DFT results

Pb2Hf2ZrO8 [C2/m], at a pressure of 10 GPa; WC (remark: doubtful); conduction-band effective mass 1.09 m_0
thallium(I) nitrite [P3_121], biaxial ε∥ = +1.2%, (0001) plane; DFT (r2SCAN); E(ε) − E(0) 0.266 meV per atom; half-trace of the in-plane stress tensor (compression negative) 0.513 GPa
Cu2Te [P21/c]; HSE06+D3(BJ); computed Eg^dir 1.019 eV
ordered In0.625Ga0.375As [Pm]; hybrid DFT (HSE06) (remark: doubtful: it includes the strain energy of another functional's geometry); E − E(Pmm2 order, 38% unlike pairs) 4.261 meV per atom
ordered HgS0.5Te0.5 [I-42d]; DFT-LDA; Debye temperature from elastic constants 149.1 K
NaBaVF6 [P312], +1% biaxial strain in the (0001) plane; DFT (r2SCAN); volume per atom 16.4 Å³/atom
X2-yttrium monosilicate; DFT (r2SCAN); minimum first-shell distance around Y 2.208 Å; maximum first-shell Y–neighbour separation r_max 2.619 Å
sodium hexafluorotantalate [Fm-3m], biaxial ε∥ = +1%, (111) plane; DFT (r2SCAN); computed electronic band gap 7.00 eV
Fe7GaAl4 [P-3m1]; DFT (PBEsol); density of states within about 0.4 eV of the Fermi energy 0.822 states/eV per atom; spin polarization near the Fermi level -30.38 %; largest on-site spin moment 2.184 Bohr magnetons
InSbSTe2 [Cm]; hybrid DFT (HSE06); density of states within about 0.2 eV of the Fermi energy 0.361 states/eV per atom
Pt3TeSe3S2 [Cm], biaxial ε∥ = -4.5%, (010) plane; OFR2; computed electronic band gap 0.00 eV
ordered Mo0.5W0.5RhCo2 [Amm2]; mBEEF; computed electronic band gap 0.00 eV
calcium acetylide [I4/mmm], biaxial ε∥ = -2.4%, (110) plane; WC; hole eff. mass (directional harmonic avg.) 1.985 m_0
HfZrTi2Pd4Cu4Ga4 [I-42m]; DFT (r2SCAN); formation enthalpy -0.51 eV/atom
ordered Y3Ag2Al0.5Ga0.5 [C2/m], biaxial ε∥ = +2.4%, (010) plane; hybrid DFT (HSE06); volume per atom 24.7 Å³/atom
In4PbGe3Te4 [Pm], +1.5% biaxial strain in the (001) plane; r²SCAN+D3(BJ); maximum first-shell Ge–neighbour separation r_max 2.769 Å; lattice strain Δd/d0 of the (001) planes -1.014 %